{"formula": "Cu2Se2SiSrTe2", "sg": "C2", "xc": "r2SCAN", "reciprocal of the direction-averaged inverse hole effective mass [m₀]": 1.422}
{"formula": "BaLiNaO4Sn", "sg": "I-4", "xc": "r2SCAN+D3(BJ)", "reciprocal of the direction-averaged inverse hole effective mass [m₀]": 2.032, "frequency of the highest optical mode at Γ in the computed cell [cm^-1]": 645.4, "ΔE_mix vs. I-42m Li2BaSnO4 and I-42m Na2BaSnO4 [meV/atom]": -13.81}
{"formula": "Pb3GeS3Se", "sg": "R3m", "xc": "r2SCAN", "reciprocal of the direction-averaged inverse hole effective mass [m₀]": 0.157}
{"formula": "Mg3CdO4", "sg": "P-6m2", "xc": "revTPSS", "reciprocal of the direction-averaged inverse hole effective mass [m₀]": 1.027}
{"formula": "Cd4SSeTe2", "sg": "P3m1", "xc": "rSCAN", "reciprocal of the direction-averaged inverse hole effective mass [m₀]": 0.251}
{"formula": "sodium gallium iodide Na3GaI4", "sg": "I4/mmm", "xc": "r2SCAN", "reciprocal of the direction-averaged inverse hole effective mass [m₀]": 0.341}
{"formula": "BaLaNbO6Zn", "sg": "P1", "xc": "PBEsol", "remark": "doubtful", "reciprocal of the direction-averaged inverse hole effective mass [m₀]": 0.912}
{"formula": "Ag2BGaSe4", "sg": "I-4", "xc": "HSE06", "remark": "doubtful", "reciprocal of the direction-averaged inverse hole effective mass [m₀]": 0.690}
{"formula": "Al2BiInP2", "sg": "Cm", "xc": "TASK", "remark": "doubtful", "reciprocal of the direction-averaged inverse hole effective mass [m₀]": 0.351}
{"formula": "RbH2PO3S", "sg": "Cm", "xc": "TPSS", "remark": "doubtful", "reciprocal of the direction-averaged inverse hole effective mass [m₀]": 6.407}
{"formula": "K2LiAgThO4", "sg": "Cm", "xc": "r2SCAN", "remark": "doubtful", "reciprocal of the direction-averaged inverse hole effective mass [m₀]": 3.995}
{"formula": "barium scandium fluoride BaScF5", "sg": "P4/mmm", "xc": "PBEsol", "remark": "doubtful", "reciprocal of the direction-averaged inverse hole effective mass [m₀]": 1.927}